Calculated properties

With HSE06-D3(BJ)//r²SCAN+rVV10, we obtain for the etch step CF3I(g) → CF2 (on 1 Al) + F (on 1 Al) + I (on 1 Al), where the CF2 is held only through its F, with no bond from its C to the surface (CF3I breaking its C-I bond) on bare AlN(10-10) (0.93 nm² cell) (remark: not checked against measurements; a far lower form of the product probably exists) a reverse barrier of 0.85 eV.

With RPBE, we obtain for a Ga dangling bond (back-bonds to two As and one O) near Al2O3 on In0.5Ga0.5As(001) with a cation-terminated surface (0.5 Å into the In0.5Ga0.5As from interface 2, the lower cation-terminated (001) face of In0.5Ga0.5As against Al2O3, total charge 0, reaction: among the atoms of Ga-H + H′2, a step that breaks In-H and H-H and forms Ga-H, In-O and H-H) (remark: one path at one site in one model; a more direct path may be much lower; not checked against measurements) a reverse barrier of 0.63 eV.

With rev-vdW-DF2//r²SCAN+rVV10, we obtain for the etch step *TaOF2 + *F → TaOF3(g) (the Ta is an adatom, and takes F from the terrace) on Ta(110) with 7.3 F/nm² on the terrace (1.23 nm² surface cell) (remark: not checked against measurements; the saddle may be that of another motion) a reverse barrier (from the adsorbed products) of 0.09 eV.

Calculations on the reaction O-H* + O-AlH2(NEtMe2)* → (O)2AlH(NEtMe2)* + H2 (later ligand exchange; following O-H* + AlH3(NEtMe2) → O-AlH2(NEtMe2)* + H2; the grafted Al is bonded to one O and one OH of the surface) on hydroxylated α-Al2O3(0001), with 15.3 bridging OH per nm² (1.37 nm² supercell) with rev-vdW-DF2//r²SCAN+rVV10 (remark: r2SCAN+rVV10 missed its lab check on barriers; the product probably has a lower form) yield a reverse barrier (from the adsorbed products) of 1.00 eV.

With r²SCAN+rVV10, we obtain for an O vacancy near the a-Al2O3/monolayer-MoS2 interface (1.5 Å into the amorphous Al2O3 from interface 1, total charge +2, reaction: H in the O vacancy + H on a nearby anion → the vacancy + H2) (remark: one path at one site in one model; may include a change elsewhere in the stack; the products have a lower arrangement; not checked against measurements) a reverse barrier of 0.69 eV and a reaction energy (final less initial state) of 0.74 eV.

With RPBE//r²SCAN+rVV10, we obtain for the etch step (*Si)3Si(OH) + H2O(g) + H2O(g) → (*Si)2Si(OH)2 + *SiH + H2O(g) (H2O breaking the Si-Si back bond, with a second H2O as the proton's relay) on (111)-oriented Si with 100% of its top-layer atoms carrying one OH apiece (1.15 nm² surface cell) (remark: r2SCAN+rVV10 missed its lab check on barriers; a barrierless path may exist; a higher saddle may lie on the way; the saddle covers only a later part of the step; the saddle covers only part of the step) a reverse barrier (from the adsorbed products) of 1.93 eV.

Calculations on a Ge dangling bond back-bonded to three Ge atoms near the GeO2/Ge(111) interface (1.0 Å into the Ge from interface 1, total charge 0, reaction: Ge• + H2 → Ge-H + H) with r²SCAN+rVV10 (remark: one path at one site in one model; the released atom ends up bonded, not free; may include a change elsewhere in the stack; not checked against measurements) yield a reverse barrier of 0.83 eV.

Calculations on the etch step (*N)2(*NH)Zr(NH2) + HF(g) + H2O(g) → (*N)2(*NH)ZrF + H2O(g) + NH3(g) (HF replacing NH2, with H2O as the proton's relay; Zr in place of the reacting Si atom; the site also has a dative bond to *NH) on β-Si3N4(0001) with 6.0 NH2 and 6.0 NH per nm² (1.50 nm² cell) with r²SCAN+rVV10 (remark: this method missed its lab check on barriers; a barrierless path may exist; a higher saddle may lie on the way; the saddle covers only a later part of the step; the saddle covers only part of the step; the saddle may be that of another motion) yield a reverse barrier (from the adsorbed products) of 0.14 eV.

Calculations on the reaction O-Al(NMe2)2* + NH3 → O-Al(NH2)(NMe2)* + HNMe2 (co-reactant's ligand exchange; following O-H* + Al(NMe2)3 → O-Al(NMe2)2* + HNMe2; the grafted Al is bonded to one O and one OH of the surface) on (101)-oriented alpha-cristobalite SiO2 with a silanol number of 4.9 OH/nm2 (all single silanols) (1.63 nm² supercell) with HSE06-D3(BJ)//r²SCAN+rVV10 with a CCSD(T) cluster correction (remark: r2SCAN+rVV10 missed its lab check on barriers; a higher saddle may lie on the way; the saddle covers only a later part of the step; the saddle covers only part of the step) yield a reverse barrier (from the adsorbed products) of 0.30 eV.

With RPBE, we obtain for the •Si≡O3 defect near the interface of SiO2 on Si-strained Si0.75Ge0.25(001) (3.6 Å into the amorphous SiO2 from interface 2, total charge 0, reaction: Si• + H2O → Si-OH + H) (remark: one path at one site in one model; the bonds that change differ from those named; the released atom ends up bonded, not free; more than one step, with one saddle converged; not checked against measurements) a reverse barrier of 1.71 eV.

With HSE06, we obtain for an unbroken Si-O bond near the interface between amorphous SiO2 and β-Ga2O3(-201) (1.7 Å into the amorphous SiO2 from interface 1, total charge 0, reaction: Si-O + HF → Si-F + H-O) (remark: one path at one site in one model; the bonds that change differ from those named; an end point may not be fully relaxed; the top is that of the reactants' approach, before the bond breaks; not checked against measurements) a reverse barrier of 1.90 eV.

Calculations on the reaction Cl* + SiH3* → SiH3Cl (ligand's removal by a reducing agent's fragment; following SiH3Cl → SiH3* + Cl*; the grafted Si is bonded to one Al of the surface) on adsorbate-free Al(111) (1.10 nm² surface cell) with r²SCAN+rVV10 (remark: not checked against measurements; its electronic state is in doubt) yield a reverse barrier (from the adsorbed products) of 0.74 eV.

Calculations on an O vacancy near the interface of La-doped HfO2/SiO2 on Si(001) (4.8 Å into the amorphous HfO2 from interface 2, the first interface of SiO2 with HfO2, total charge 0, reaction: the O vacancy + H2 → 2 H on its cations) with RPBE (remark: one path at one site in one model; not checked against measurements) yield a reverse barrier of 2.14 eV.

Calculations on the etch step (*Ge)GeBr3 + HCl(g) → *GeH + GeBr3Cl(g) (HCl breaking the last Ge-Ge back bond; once the site has reacted with 2 Br2) on (2×1) Ge(100) with one bromine atom chemisorbed on each atom of the surface dimers (1.28 nm² surface cell) with HSE06-D3(BJ)//r²SCAN+rVV10 (remark: r2SCAN+rVV10 missed its lab check on barriers; a barrierless path may exist; a higher saddle may lie on the way; includes the strain of a crowded layer; may include the relief of strain in an etched pit; other bonds change too; the saddle covers only a later part of the step; the saddle covers only part of the step) yield a reverse barrier (from the adsorbed products) of 2.17 eV.